Task: estimate the HSE06 on r²SCAN geometries result for an O atom (bonded to 2 Ga and 1 Zn; 3.46 Å from the defect) at an O vacancy holding one H (charge -1; as H on metal; the missing O was bonded to 3 Ga; nearest metals Ga at 1.4 Å, In at 2.1 Å, Zn at 2.4 Å, Ga at 3.3 Å and Ga at 3.4 Å) in amorphous In-Ga-Zn-O (In:Ga:Zn = 1:3:2) (remark: such values missed their lab check; a learned potential made the glass; metals trap two of the electrons, and in HSE06 such forms are almost never as stable as charge +1).
Answer: electric quadrupole coupling constant C_Q of the O-17 nucleus 5.83 MHz

Task: estimate the r²SCAN result for an O atom (bonded to 2 In and 1 Ga at 1.82 to 2.14 Å) in amorphous InGaZnO4 of low density (5.24 g/cm³) (defect-free, quenched sample 4) (remark: such values missed their lab check; a learned potential made the glass).
Answer: electric quadrupole coupling constant C_Q of the O-17 nucleus 4.92 MHz and quadrupole asymmetry parameter η 0.75

Task: estimate the r²SCAN result for an O atom (bonded to 2 In and 2 Zn; 3.01 Å from the defect) at interstitial H (charge -1; as H on metal; nearest metals In at 1.8 Å, Zn at 2.2 Å, Zn at 2.5 Å, Zn at 3.2 Å and In at 3.3 Å) in amorphous In-Ga-Zn oxide (In:Ga:Zn = 5:1:6) (remark: such values missed their lab check; a learned potential made the glass; usually not the lowest form at this charge).
Answer: electric quadrupole coupling constant C_Q of the O-17 nucleus 2.66 MHz and quadrupole asymmetry parameter η 0.69

Q: What does r²SCAN give for an O atom (bonded to 1 In, 1 Ga and 2 Zn at 1.87 to 2.26 Å) in amorphous In-Ga-Zn-O (In:Ga:Zn = 2:1:2) (melt-quench model no. 4, without defects) (remark: such values missed their lab check; a learned potential made the glass)?
A: The electric quadrupole coupling constant C_Q of the O-17 nucleus is 2.17 MHz and the quadrupole asymmetry parameter η is 0.79.

Q: What does r²SCAN give for an O atom (bonded to 3 In and 1 Zn; 3.55 Å from the defect) at interstitial H (charge -1; as a hydroxyl; nearest metals Zn at 2.6 Å, In at 2.8 Å, In at 2.9 Å, In at 3.1 Å and In at 3.1 Å) in amorphous In-Ga-Zn-O (In:Ga:Zn = 5:1:3) (remark: such values missed their lab check; a learned potential made the glass; metals trap two of the electrons, and in HSE06 such forms are almost never as stable as charge +1; includes a lasting rearrangement of the glass; the sign means little, as η is near 1)?
A: The electric quadrupole coupling constant C_Q of the O-17 nucleus is 2.54 MHz and the quadrupole asymmetry parameter η is 0.99.

Task: estimate the r²SCAN result for an O atom (bonded to 2 In and 1 Ga; 3.89 Å from the defect) at interstitial H (charge -1; as a hydroxyl; nearest metals In at 2.4 Å, Ga at 2.5 Å, In at 2.5 Å, In at 2.7 Å and Ga at 3.0 Å) in amorphous In-Ga-O with In:Ga = 1:1 (remark: such values missed their lab check; a learned potential made the glass; metals trap two of the electrons, and in HSE06 such forms are almost never as stable as charge +1; includes a lasting rearrangement of the glass).
Answer: electric quadrupole coupling constant C_Q of the O-17 nucleus 4.22 MHz and quadrupole asymmetry parameter η 0.80

Q: What does LAK on r²SCAN geometries give for an O atom (bonded to 3 In; 2.92 Å from the defect) at an O vacancy holding one H (charge +1; as H on metal; the missing O was bonded to 4 In; nearest metals In at 2.0 Å, In at 2.5 Å, In at 2.6 Å, In at 3.0 Å and In at 3.7 Å) in amorphous In2O3 (remark: such values missed their lab check; a learned potential made the glass)?
A: The electric quadrupole coupling constant C_Q of the O-17 nucleus is 5.20 MHz.

Q: What does r²SCAN give for an O atom (bonded to 1 In, 1 Ga and 1 Zn at 1.86 to 2.09 Å) in amorphous In-Ga-Zn oxide (In:Ga:Zn = 1:1:4) (defect-free, quenched sample 2) (remark: such values missed their lab check; a learned potential made the glass)?
A: The electric quadrupole coupling constant C_Q of the O-17 nucleus is -3.86 MHz and the quadrupole asymmetry parameter η is 0.79.

Q: What does HSE06 on r²SCAN geometries give for an O atom (bonded to 1 Ga and 2 Zn; 2.73 Å from the defect) at an O vacancy holding one H (charge -1; as H on metal; the missing O was bonded to 2 Ga and 2 Zn; nearest metals Ga at 1.8 Å, Ga at 2.2 Å, Zn at 2.4 Å, Zn at 2.6 Å and Zn at 2.9 Å) in amorphous In-Ga-Zn-O (In:Ga:Zn = 1:3:6) (remark: such values missed their lab check; a learned potential made the glass; metals trap two of the electrons, and in HSE06 such forms are almost never as stable as charge +1)?
A: The electric quadrupole coupling constant C_Q of the O-17 nucleus is 5.63 MHz.

Q: What does HSE06 on r²SCAN geometries give for an O atom (neighbours Ga at 1.79 Å (which has 4 O), In at 2.09 Å (6 O); 3.47 Å from the defect) at an O vacancy (charge +2; the missing O was bonded to 1 In, 1 Ga and 1 Zn; nearest metals In at 2.8 Å, Zn at 2.9 Å, Ga at 3.1 Å, In at 3.3 Å and Ga at 3.5 Å) in amorphous In-Ga-Zn-O (In:Ga:Zn = 2:3:1) (remark: such values missed their lab check; a learned potential made the glass; includes a lasting rearrangement of the glass)?
A: The electric quadrupole coupling constant C_Q of the O-17 nucleus is -5.68 MHz and the quadrupole asymmetry parameter η is 0.75.

Task: estimate the HSE06 on r²SCAN geometries result for an O atom (bonded to 3 In and 1 Zn; 2.89 Å from the defect) at an O vacancy holding one H (charge -1; as H on metal; the missing O was bonded to 3 In; nearest metals In at 1.9 Å, In at 2.0 Å, In at 2.4 Å, In at 2.7 Å and Zn at 4.0 Å) in amorphous In-Zn-O with In:Zn = 5:1 (remark: such values missed their lab check; a learned potential made the glass; the structure isn't a minimum in HSE06; it may ionize in a larger cell; metals trap two of the electrons, and in HSE06 such forms are almost never as stable as charge +1).
Answer: electric quadrupole coupling constant C_Q of the O-17 nucleus 1.21 MHz

Q: What does HSE06 on r²SCAN geometries give for an O atom (bonded to 4 In; 3.17 Å from the defect) at interstitial H (charge +1; as a hydroxyl; nearest metals In at 2.5 Å, In at 2.6 Å, In at 2.8 Å, In at 2.9 Å and In at 2.9 Å) in amorphous In-Ga oxide (In:Ga = 3:1) (remark: such values missed their lab check; a learned potential made the glass)?
A: The electric quadrupole coupling constant C_Q of the O-17 nucleus is -0.86 MHz.

Task: estimate the HSE06 on r²SCAN geometries result for an O atom (bonded to 4 Ga at 1.86 to 2.13 Å) in amorphous-phase Ga2O3 (melt-quench model no. 1, without defects) (remark: such values missed their lab check; a learned potential made the glass).
Answer: electric quadrupole coupling constant C_Q of the O-17 nucleus 3.15 MHz

Task: estimate the r²SCAN result for an O atom (bonded to 3 In and 1 Zn; to 3 In without the defect; 3.36 Å from the defect) at interstitial H (charge -1; as a hydroxyl; nearest metals Zn at 2.4 Å, Zn at 2.5 Å, In at 2.8 Å, In at 2.9 Å and In at 2.9 Å) in amorphous In-Ga-Zn-O (In:Ga:Zn = 2:2:1) (remark: such values missed their lab check; a learned potential made the glass; metals trap two of the electrons, and in HSE06 such forms are almost never as stable as charge +1; includes a lasting rearrangement of the glass).
Answer: electric quadrupole coupling constant C_Q of the O-17 nucleus 2.99 MHz and quadrupole asymmetry parameter η 0.58

Q: What does LAK on r²SCAN geometries give for an O atom (bonded to 2 Ga and 1 Zn; to 1 Ga and 2 Zn without the defect; 2.45 Å from the defect) at interstitial H (charge -1; as H on metal; nearest metals Zn at 1.7 Å, Ga at 1.7 Å, Zn at 3.1 Å, Ga at 3.2 Å and Zn at 3.2 Å) in amorphous Ga-Zn-O with Ga:Zn = 5:1 (remark: such values missed their lab check; a learned potential made the glass; usually not the lowest form at this charge; includes a lasting rearrangement of the glass)?
A: The electric quadrupole coupling constant C_Q of the O-17 nucleus is 4.38 MHz.

Task: estimate the HSE06 on r²SCAN geometries result for an O atom (bonded to 2 In, 1 Ga and 1 Zn; 3.11 Å from the defect) at an O vacancy (charge 0; the missing O was bonded to 2 In and 2 Zn; nearest metals In at 1.7 Å, Zn at 2.1 Å, In at 2.2 Å, Zn at 2.6 Å and Ga at 3.2 Å) in amorphous In-Ga-Zn-O (In:Ga:Zn = 3:1:1) (remark: such values missed their lab check; a learned potential made the glass).
Answer: electric quadrupole coupling constant C_Q of the O-17 nucleus 3.11 MHz